Calculated properties

Cu (copper) (Fm-3m, #225), F_Cu + H_i defect complex, 108-site cell, 2.09 Å separation, no common host neighbours, H with 3 Cu neighbours by PBEsol on rescaled r²SCAN geometries (remark: not checked against measurements) => E_bind (> 0 attractive, < 0 repulsive) 0.029 eV